interstitial O near the interface of Al2O3 on GaN(0001), 3.8 Å into the amorphous Al2O3 from interface 1, the Ga face, (0001), of GaN against Al2O3, bonded to 2 Al + 1 O at charge 0, bonded to 3 Al at charge -2 by HSE06 (remark: one site in one model; this method missed its lab check) → isotropic O-17 hyperfine coupling of the atom with the most spin (charge state -1) -84.4 MHz
aluminum vacancy with 2 incorporated hydrogen atoms near the interface of amorphous Al2O3 on amorphous InGaZnO4, 1.8 Å deep in a-Al2O3, measured from interface 1 by HSE06 (remark: one site in one model; this method missed its lab check) → isotropic O-17 hyperfine coupling of the atom with the most spin (charge state 0) -43.4 MHz
In substituting for Si near the a-SiO2/a-InGaZnO4 interface, within a-SiO2, 0.3 Å beyond interface 2, first shell of 4 O by HSE06 (remark: one site in one model; this method missed its lab check) → isotropic O-17 hyperfine coupling of the atom with the most spin (charge state 0) -57.2 MHz
interstitial O atom in the vicinity of the a-Al2O3/a-In3GaZn2O8 interface, 2.2 Å from interface 1 inside amorphous Al2O3, coordinated by 1 Al + 1 In + 1 O in the +2 charge state and by 2 Al + 1 In in the -2 state by HSE06 (remark: one site in one model; this method missed its lab check) → isotropic O-17 hyperfine coupling of the atom with the most spin (charge state -1) -55.3 MHz
La on Hf's site near the interface of monoclinic HfO2(001) on amorphous SiO2, distance from interface 2 into m-HfO2: 0.9 Å, site bonded to 7 oxygen atoms by HSE06 (remark: one site in one model; this method missed its lab check) → isotropic O-17 hyperfine coupling of the atom with the most spin (charge state 0) -44.9 MHz
Zn substituting for Hf near the a-HfO2/a-InGaZn4O7 interface, within a-HfO2, 1.0 Å beyond interface 2, first shell of 7 O by HSE06 (remark: one site in one model; this method missed its lab check) → isotropic O-17 hyperfine coupling of the atom with the most spin (charge state +1) -49.7 MHz